Simulation summary

* monoclinic hafnia (#14), Ba–F defect pair (Ba_Hf–Fᵢ): HSE06 hybrid DFT (remark: Ba_Hf–F_i can rearrange into a lower defect; the host may rearrange around Ba_Hf(+1); a lower state of Ba_Hf(+1) may be missing; F_i(+1) can rearrange into a lower defect; F_i can rearrange into a lower defect) Eb (Fermi level at the host's own trapped hole's level, energy released on pairing) 0.46 eV